{"formula": "AgAu₇Ga₂Sb₂", "sg": "I4/mmm, tetragonal", "xc": "r²SCAN", "interband contribution to ε_2 at 3 eV": 6.3, "interband contribution to ε_2 at 5 eV": 4.3}
{"formula": "Tl2Cr2TeSe6", "sg": "C2/m", "xc": "r²SCAN+rVV10", "Te 5s-band center vs. VBM (occupied states) [eV]": -11.97, "5p-projected electron count per Te site in the occupied bands": 3.2, "4p-projected electron count per Se site in the occupied bands": 4.5, "Se 4p-band center vs. VBM (occupied states) [eV]": -3.25}
{"formula": "KNaHfF₆", "sg": "P3̄1c, trigonal", "xc": "r²SCAN shifted to the HSE06 gap", "optical absorption edge at 1 μm⁻¹ (direct transitions only) [eV]": 9.60, "theoretical absorption edge offset above E_g [eV]": 0.19, "optical absorption edge at 10 μm⁻¹ (direct transitions only) [eV]": 10.15, "α_dir(589 nm) [per μm]": 0.00, "ideal solar conversion efficiency of a 0.5 micron thick PV cell without phonon-assisted absorption [%]": 0.0}
{"formula": "ZnTi₃N₂", "sg": "P6₃/mmc, hexagonal", "xc": "r²SCAN", "reflectance at a wavelength of 450 nm [%]": 56, "reflectance at a wavelength of 550 nm [%]": 54, "reflectance at a wavelength of 633 nm [%]": 53, "reflectance at a wavelength of 650 nm [%]": 54}
{"formula": "Na₄UO₅", "sg": "I4/m, tetragonal", "xc": "r²SCAN", "K_0 [GPa]": 58}
{"formula": "MoNi₁₂In₃", "sg": "P4/mmm, tetragonal", "xc": "r²SCAN", "magnetic moment at the Mo site [μ_B]": -0.04}
{"formula": "TaAs₂", "sg": "C2/m, monoclinic", "xc": "r²SCAN", "interband contribution to ε_2 at 0.5 eV": 17, "interband contribution to ε_2 at 0.75 eV": 15, "interband contribution to ε_2 at 1 eV": 15, "interband contribution to ε_2 at 1.25 eV": 13, "interband contribution to ε_2 at 1.5 eV": 13, "interband contribution to ε_2 at 2 eV": 15}
{"formula": "SnSb", "sg": "I4mm, tetragonal", "xc": "r²SCAN+rVV10", "Sn-5s N(E_F) per eV per Sn atom": 0.095, "Sn-5p N(E_F) per eV per Sn atom": 0.21, "Sb-5s N(E_F) per eV per Sb atom": 0.034, "Sb-5p N(E_F) per eV per Sb atom": 0.26}
{"formula": "LiAc₂IrO₆", "sg": "R3̄, rhombohedral", "xc": "r²SCAN", "minimum iridium–oxygen bond distance d_min [Å]": 1.96, "minimum lithium–oxygen bond distance d_min [Å]": 2.07, "minimum actinium–oxygen bond distance d_min [Å]": 2.57}
{"formula": "C7H7CeN2O8", "sg": "P-1", "xc": "r²SCAN+rVV10 shifted to the HSE06 gap", "theoretical absorption edge offset above E_g [eV]": 0.02, "optical absorption edge at 10 μm⁻¹ (direct transitions only) [eV]": 2.28, "α_dir(589 nm) [per μm]": 0.00, "ideal solar conversion efficiency of a 0.5 micron thick PV cell without phonon-assisted absorption [%]": 12.0}
{"formula": "CaScAg₂", "sg": "P4/mmm, tetragonal", "xc": "r²SCAN", "mean Bader effective charge Q_B of Ca [e]": 1.33, "mean Bader effective charge Q_B of Sc [e]": 1.54, "mean Bader effective charge Q_B of Ag [e]": -1.43}
{"formula": "TiPd₈Sb₂", "sg": "C2/m, monoclinic", "xc": "r²SCAN", "real part of the relative permittivity at 633 nm": 0.96, "imaginary permittivity ε″ at 633 nm": 27}